compound & symmetry & system & theory & remark & electron affinity [eV] \\
\hline
monoclinic CuAs$_{2}$O$_{6}$ & C2/c & (100) facet, top layer a half layer of Cu, then O, from the bulk band edges & HSE06 & - & 4.3 \\
monoclinic CsOH·3H$_{2}$O & P2$_{1}$/c & (001) facet, top layer H, then H, from the bulk band edges & r2SCAN+rVV10 & - & 0.3 \\
tetragonal BeCdSn$_{2}$As$_{4}$ & I-4 & (101) facet, top layer a half layer of Cd, then As, from the bulk band edges & HSE06 & - & 4.2 \\
Ca3NiMnO6 & R-3c & (10-11) surface, ending in O over CaNi, from the bulk band edges & HSE06 & - & 1.6 \\
tetragonal Mg$_{2}$HgCdSe$_{4}$ & I-42m & (110) facet, top layer Mg$_{2}$Se$_{2}$, then HgCdSe$_{2}$, from the bulk band edges & r2SCAN+rVV10 & - & 4.5 \\
monoclinic Tm(NO$_{3}$)$_{3}$ & P2$_{1}$/c & (100) facet, top layer O, then O and N, from the bulk band edges & r2SCAN+rVV10 & 4f levels left out & 4.7 \\
rhombohedral Ca$_{4}$PdO$_{6}$ & R-3c & (10-11) facet, top layer O, then 2 Ca, from the bulk band edges & r²SCAN & - & 1.8 \\
orthorhombic K$_{2}$Ni$_{3}$S$_{4}$ & Fddd & (001) facet, top layer K, then 2 S, from the bulk band edges & HSE06 & - & 1.7 \\
rhombohedral Ag$_{2}$PtF$_{6}$ & R-3 & (01-12) facet, top layer F, then Ag, from the bulk band edges & r2SCAN+rVV10 & - & 5.3 \\
orthorhombic LiMgAsO$_{4}$ & Pnma & (010) facet, top layer a half layer of Li, then O, from the bulk band edges & HSE06 & - & 2.5 \\
YInTeSe & R3m & (11-20) surface, ending in YInTeSe over YInTeSe, from the bulk band edges & r2SCAN+rVV10 & - & 3.2 \\
BaHf2O5 & C2/m & (001) surface, ending in half a plane of Ba over O, from the bulk band edges & HSE06 & - & -0.3 \\